First-principles data

With rev-vdW-DF2, we obtain for RuCl2(CO)3_ad → RuCl2(CO)2_ad + CO_ad on H-precovered RuAl(100) (Al-term., 13.0 H_ad/nm²) (surface cell area 1.07 nm²) (remark: this method missed its lab check on clean surfaces' barriers; the barrier may be too high, as the path starts above the reactants' lowest state; the layer rearranges into a higher form than its reference, and a lower one may exist; the clean surface's value is doubtful) a TS energy shift, covered minus clean surface, gas-referenced of -0.34 eV.
Calculations on the reaction Ru(C2H5)Cp(CO)2* + O* → Ru(cyclo[CCHCHCHCH])(C2H5)(CO)2* + OH* on Ru(10-15) precovered with 5.9 O per nm² (A = 1.69 nm²) with optB88-vdW//rev-vdW-DF2 (remark: the same calculation in rev-vdW-DF2 missed its lab check on clean surfaces' barriers; the barrier may be far too high, as the path may not begin at the reactant's lowest pose; the layer rearranges into a higher form than its reference, and a lower one may exist; the search may have missed a lower arrangement of the layer; the clean surface's cell may differ in width) yield a TS energy shift, covered minus clean surface, gas-referenced of 2.15 eV.
Calculations on the reaction SiH2I2* → SiH2I* + I* on Si-terminated Mo3Si(110) precovered with 7.4 Br per nm² (1.35 nm² cell) with RPBE//rev-vdW-DF2 (remark: the layer rearranges into a higher form than its reference, and a lower one may exist; it binds differently on the clean surface) yield a TS energy shift, covered minus clean surface, gas-referenced of 3.90 eV.
Calculations on the reaction Rh(MeCp)(chd)* → Rh(cyclo[CH2CHCHCHCHCH])(MeCp)* + H* on Rh(211) precovered with 7.9 O per nm² (1.78 nm² cell, chd: 1,3-cyclohexadiene) with optB88-vdW//rev-vdW-DF2 (remark: the same calculation in rev-vdW-DF2 missed its lab check on clean surfaces' barriers; the surface itself rearranges; the layer rearranges into a higher form than its reference, and a lower one may exist; it binds differently on the clean surface; the clean surface's value is doubtful) yield a TS energy shift, covered minus clean surface, gas-referenced of 2.84 eV.
Calculations on the reaction MoCl5* + Al* → MoCl4* + AlCl* on Mo(321) precovered with 5.4 Al per nm² (1.11 nm² cell) with RPBE//rev-vdW-DF2 (remark: the clean surface was searched harder than the layer; the top lies below the separated reactants or products) yield a TS energy shift, covered minus clean surface, gas-referenced of 1.85 eV.
With rev-vdW-DF2, we obtain for Si$_{3}$H$_{8}$* → SiH$_{3}$SiH$_{2}$SiH$_{2}$* + H* on the Si-terminated CoSi$_{2}$(111) surface with 3.6 CO/nm² preadsorbed (A = 1.12 nm²) (remark: this method missed its lab check on clean surfaces' barriers; the clean surface's value is doubtful; it binds differently on the clean surface) a TS energy shift, covered minus clean surface, gas-referenced of 0.31 eV.
With r2SCAN+rVV10//rev-vdW-DF2, we obtain for the reaction Al(CH3)3* → Al(CH3)2* + CH3* on Al/Rh-terminated RhAl(110) precovered with 15.8 Rh per nm² (1.01 nm² cell) (remark: the same calculation in rev-vdW-DF2 missed its lab check on clean surfaces' barriers; only an estimate, as no saddle converged; the clean surface's value is doubtful; further bonds break past the saddle) a TS energy shift, covered minus clean surface, gas-referenced of -0.99 eV.
With RPBE//rev-vdW-DF2, we obtain for the reaction Si2H6* → 2 SiH3* on Ni/Si-terminated NiSi(111) precovered with 1.9 dmap per nm² (1.54 nm² cell, dmap: 1-dimethylamino-2-propoxide) (remark: the layer has a lower arrangement that the search missed; the clean surface's cell may differ in width) a TS energy shift, covered minus clean surface, gas-referenced of 0.09 eV.
With rev-vdW-DF2, we obtain for the reaction Mo((CH3)3CN)2(N(CH3)2)2* → Mo((CH3)3CN)(N(CH3)2)2* + (CH3)3CN* on Si-terminated tetragonal MoSi2(112) precovered with 4.8 H per nm² (A = 1.65 nm²) (remark: this method missed its lab check on clean surfaces' barriers; the clean surface was searched harder than the layer; the clean surface's value is doubtful) a TS energy shift, covered minus clean surface, gas-referenced of 0.13 eV.
Calculations on the reaction SiHCl3* → SiHCl2* + Cl* on Si-terminated TaSi2(10-12) precovered with 7.9 Br per nm² (1.53 nm² cell) with r2SCAN+rVV10//rev-vdW-DF2 (remark: the same calculation in rev-vdW-DF2 missed its lab check on clean surfaces' barriers; the layer has a lower arrangement that the search missed; the surface itself rearranges; the layer rearranges into a higher form than its reference, and a lower one may exist; may include a further rebuilding of the surface; only an estimate, as no saddle converged; it binds differently on the clean surface) yield a TS energy shift, covered minus clean surface, gas-referenced of 2.23 eV.
Calculations on the reaction HCOOH* → HCO* + OH* on Ir(211) precovered with 1.6 hfac per nm² (1.82 nm² cell, hfac: hexafluoroacetylacetonate) with r2SCAN+rVV10//rev-vdW-DF2 (remark: the same calculation in rev-vdW-DF2 missed its lab check on clean surfaces' barriers; the barrier may be too high, as the path starts above the reactants' lowest state; the clean surface's cell may differ in width) yield a TS energy shift, covered minus clean surface, gas-referenced of 0.12 eV.
Calculations on AlCl3* → AlCl2* + Cl* on Al/Sc-terminated Al3Sc(111) with 2.5 Me-amd per nm² (2.03 nm² cell, Me-amd: N,N'-dimethylacetamidinate) with RPBE//rev-vdW-DF2 (remark: the saddle has no imaginary mode on a rigid slab; the layer rearranges into a higher form than its reference, and a lower one may exist; the clean surface's cell may differ in width; the top lies below the separated reactants or products) yield a TS energy shift, covered minus clean surface, gas-referenced of 0.57 eV.
With rev-vdW-DF2, we obtain for SiH$_{3}$N(CH$_{3}$)$_{2}$* → SiH$_{2}$N(CH$_{3}$)$_{2}$* + H* on the Si-terminated NbSi$_{2}$(10$\bar{1}$2) surface with 7.8 CH$_{3}$/nm² preadsorbed (A = 1.53 nm²) (remark: this method missed its lab check on clean surfaces' barriers; the surface itself rearranges; may include a further rebuilding of the surface; getting through the layer probably has a higher barrier; it binds differently on the clean surface) a TS energy shift, covered minus clean surface, gas-referenced of 1.70 eV.
With RPBE//rev-vdW-DF2, we obtain for the dissociation of WOF$_{4}$* into WOF$_{3}$* and F* on the Si-terminated (112) surface of tetragonal WSi$_{2}$ precovered with 14.5 Si/nm² (A = 1.24 nm²) (remark: the search may have missed a lower arrangement of the layer; the clean surface's value is doubtful; it binds differently on the clean surface) a TS energy shift, covered minus clean surface, gas-referenced of 0.05 eV.
Calculations on the reaction AlH3(N(CH3)3)* → AlH2(N(CH3)3)* + H* on Al/Ni-terminated NiAl(110) precovered with 0.6 iPr-amd per nm² (1.64 nm² cell, iPr-amd: N,N'-diisopropylacetamidinate) with RPBE//rev-vdW-DF2 (remark: the clean surface's cell may differ in width) yield a TS energy shift, covered minus clean surface, gas-referenced of 0.09 eV.
Calculations on the reaction PtF6* → PtF5* + F* on Si-terminated PtSi(011) (axes b < a < c) precovered with 5.1 F per nm² (1.58 nm² cell) with RPBE//rev-vdW-DF2 (remark: the barrier may be too high, as the path starts above the reactants' lowest state; the surface itself rearranges; the layer rearranges into a higher form than its reference, and a lower one may exist; a lower path, on which other bonds change too, may exist; further bonds break past the saddle) yield a TS energy shift, covered minus clean surface, gas-referenced of 3.23 eV.